GGA-PBEsol gives a single Na adatom on one-layer MoS2 (remark: the same calculation in r2SCAN+rVV10 missed its lab check on barriers) a lowest-barrier direction's hop activation energy of 0.073 eV.
r²SCAN+rVV10 predicts that one Mo adatom on the Pt(111) surface biaxially compressed by 3% (remark: not checked against measurements; functionals disagree on its spin) has a lowest-barrier direction's hop activation energy of 0.121 eV.
r²SCAN+rVV10 predicts that a vanadium adatom on iron (100) (remark: this method missed its lab check on barriers; functionals disagree on its spin) has a lowest-barrier direction's hop activation energy of 0.495 eV and an exchange diffusion barrier with a surface atom of 0.964 eV.
GGA-PBEsol predicts that a copper adatom on vanadium (110) (remark: the same calculation in r2SCAN+rVV10 missed its lab check on barriers) has a lowest-barrier direction's hop activation energy of 0.212 eV.
rev-vdW-DF2 gives an isolated Pt adatom on monolayer WS2 under 1.5% biaxial tensile strain (remark: the same calculation in r2SCAN+rVV10 missed its lab check on barriers) a lowest-barrier direction's hop activation energy of 0.578 eV.
rev-vdW-DF2 predicts that a single P adatom on one-layer MoTe2 (remark: the same calculation in r2SCAN+rVV10 missed its lab check on barriers) has a lowest-barrier direction's hop activation energy of 0.177 eV.
rev-vdW-DF2 predicts that a single Sn adatom on θ-TaN(0001), with a full layer of NH in the places of the next N (remark: the same calculation in r2SCAN+rVV10 missed its lab check on barriers; an idealized termination) has a lowest-barrier direction's hop activation energy of 0.381 eV.
RPBE predicts that H_1 on clean TiC(100) (remark: the same calculation in r2SCAN+rVV10 missed its lab check on barriers) has a lowest-barrier direction's hop activation energy of 0.993 eV.
RPBE predicts that an isolated platinum adatom on the (111) surface of rhodium subjected to 3% tensile biaxial strain (remark: not checked against measurements; the program warned about an electronic state) has a lowest-barrier direction's hop activation energy of 0.144 eV.
GGA-PBEsol predicts that one adsorbed In atom on an Os(0001) substrate (remark: the same calculation in r2SCAN+rVV10 missed its lab check on barriers) has a lowest-barrier direction's hop activation energy of 0.091 eV.
RPBE gives one adsorbed Bi atom on an W(110) substrate (remark: the same calculation in r2SCAN+rVV10 missed its lab check on barriers) a lowest-barrier direction's hop activation energy of 0.501 eV.
GGA-PBEsol predicts that one adsorbed Pb atom on an Pd(111) substrate (remark: the same calculation in r2SCAN+rVV10 missed its lab check on barriers) has a lowest-barrier direction's hop activation energy of 0.111 eV.
RPBE gives one Al adatom on the Ru(0001) surface biaxially compressed by 3% (remark: not checked against measurements) a lowest-barrier direction's hop activation energy of 0.121 eV.
RPBE gives one adsorbed N atom on an Mo(100) substrate (remark: the same calculation in r2SCAN+rVV10 missed its lab check on barriers; probably depends on the cell's size) a lowest-barrier direction's hop activation energy of 0.882 eV.
HSE06//r²SCAN+rVV10 predicts that N_1 on clean InP(110) (remark: the same calculation in r2SCAN+rVV10 missed its lab check on barriers; the adatom is metastable, as it's lower once it enters or rearranges the surface; it may sink or react before it hops) has a lowest-barrier direction's hop activation energy of 1.717 eV.
r²SCAN+rVV10 gives a single sulfur adatom supported on monolayer PtS2 in the 1T phase (remark: this method missed its lab check on barriers; the program warned about an electronic state) a lowest-barrier direction's hop activation energy of 1.437 eV.
r²SCAN+rVV10 gives one adsorbed Pb atom on an Ni(111) substrate (remark: this method missed its lab check on barriers) a lowest-barrier direction's hop activation energy of 0.056 eV.
RPBE predicts that O adatom on bare WC(0001), W-terminated (remark: the same calculation in r2SCAN+rVV10 missed its lab check on barriers) has a lowest-barrier direction's hop activation energy of 0.942 eV.
r²SCAN+rVV10 predicts that a single Hf adatom on Ta(100) (remark: this method missed its lab check on barriers) has a lowest-barrier direction's hop activation energy of 0.497 eV.
RPBE gives one Mo adatom on the Au(111) surface biaxially compressed by 1.5% (remark: not checked against measurements; the adatom is metastable, as it's lower once it enters or rearranges the surface) a lowest-barrier direction's hop activation energy of 0.038 eV.
HSE06//r²SCAN+rVV10 gives a single Ag adatom on one-layer MoSe2 (remark: the same calculation in r2SCAN+rVV10 missed its lab check on barriers) a lowest-barrier direction's hop activation energy of 0.055 eV.
RPBE gives one Co adatom on the Ir(111) surface biaxially compressed by 3% (remark: not checked against measurements) a lowest-barrier direction's hop activation energy of 0.162 eV.
rev-vdW-DF2 gives As_1 on clean GaAs(110) (remark: the same calculation in r2SCAN+rVV10 missed its lab check on barriers; a lower route may have been missed) a lowest-barrier direction's hop activation energy of 0.931 eV and an activation energy for adatom hopping in the second easiest direction of 1.097 eV.
RPBE predicts that a single Sn adatom on Re(0001) (remark: the same calculation in r2SCAN+rVV10 missed its lab check on barriers) has a lowest-barrier direction's hop activation energy of 0.115 eV.